When La on Hf's site next to Si on Hf's site in monoclinic HfO2 [P21/c] (charge -1) is calculated with r²SCAN (remark: such values missed their lab check), the initial-state O 1s binding-energy shift from the perfect crystal (one atom 3.0 Å from the defect's centre, the higher in value of 2 sorts there) is 0.31 eV, the initial-state O 1s binding-energy shift from the perfect crystal (one atom 3.1 Å from the defect's centre) is -0.44 eV, the initial-state O 1s binding-energy shift from the perfect crystal (one atom 3.6 Å from the defect's centre, the lower in value of 2 sorts there) is -0.32 eV, the initial-state O 1s binding-energy shift from the perfect crystal (one atom 3.6 Å from the defect's centre, the higher in value of 2 sorts there) is 0.12 eV, the initial-state O 1s binding-energy shift from the perfect crystal (one atom 3.7 Å from the defect's centre) is -1.14 eV and the initial-state O 1s binding-energy shift from the perfect crystal (one atom 3.9 Å from the defect's centre) is -0.42 eV.

When He bound to the Si vacancy in WSi2 [I4/mmm, tetragonal] (9 Si and 5 W around the helium atom) is calculated with r²SCAN, the shortest He-Si distance is 2.44 Å, the shortest He-W distance is 2.68 Å and the distance of He from the nearest ideal Si site (a vacated one) is 0.05 Å.